Simulation summary

Formula & Space group & Case & Theory & Remark & Defect formation enthalpy ΔH$_{f}$ [eV] \\
\hline
triclinic Rb$_{2}$AgAsS$_{4}$ & No. 2 & neutral silver-site vacancy, 32-atom supercell, elemental reference states & r2SCAN-L & doubtful: it includes the strain energy of another functional's geometry & 1.2 \\
orthorhombic Sr$_{5}$Cu$_{3}$ & No. 69 & neutral copper-site vacancy (8-fold site), supercell size: 32 atoms, chemical potential limit: Cu-rich & SOGGA11 & doubtful: it includes the strain energy of another functional's geometry & 0.5 \\
tetragonal ordered GaP$_{0.8}$Sb$_{0.2}$ & No. 82 & neutral oxygen interstitial defect, 30-atom supercell, elemental reference states & HSE06 & doubtful: it includes the strain energy of another functional's geometry & -1.3 \\
HfNi6Sb & P4/mmm & neutral Ni vacancy (next to 8 Ni and 4 Sb), 32-atom cell, from the pure elements & PET-OMat-S (machine-learned potential) & - & 0.7 \\
tetragonal Rh$_{2}$Pt$_{9}$Au & No. 123 & neutral gold antisite on the platinum site (site 3 of 4), 24-atom supercell, elemental reference states & r2SCAN-L & doubtful: it includes the strain energy of another functional's geometry & 0.5 \\
hexagonal BaGa & No. 194 & neutral gallium interstitial, supercell size: 24 atoms, chemical potential limit: Ba-rich & PBEsol & doubtful & 0.4 \\
Y2AuZn & Fm-3m & neutral Zn-on-Au antisite, 32-atom cell, from the pure elements & r2SCAN & - & 1.0 \\
Hf5Ga2C3 & C2/m & neutral Ga vacancy, 30-atom cell, from the pure elements & PBEsol & - & 2.9 \\
Sc2Pd2Ag & P4/mbm & neutral B interstitial, 30-atom cell, from the pure elements & BEEF-vdW & doubtful: it includes the strain energy of another functional's geometry & 1.1 \\
tetragonal Rb$_{2}$GeCl$_{4}$Br$_{2}$ & No. 139 & neutral germanium-site vacancy, 36-atom supercell, elemental reference states & HSE06 & doubtful: it includes the strain energy of another functional's geometry & 7.0 \\
rhombohedral Ba$_{2}$AuP & No. 166 & neutral hydrogen interstitial defect, 28-atom supercell, elemental reference states & PBEsol & doubtful & -0.3 \\
hexagonal ScAg$_{3}$Al$_{2}$ & No. 194 & neutral aluminum antisite on the scandium site, 36-atom supercell, elemental reference states & PBEsol & - & 1.7 \\